Computed values

Formula	Space group	Functional	N(E) within ~0.4 eV of E<sub>F</sub> [states/eV per atom]	Spin polarization around the Fermi energy [%]	Largest local spin magnetic moment μ<sub>spin</sub> [μB]
Ni<sub>2</sub>Cu<sub>2</sub>Fe<sub>2</sub>Pd	P-1	DFT-LDA	0.859	-52.19	2.644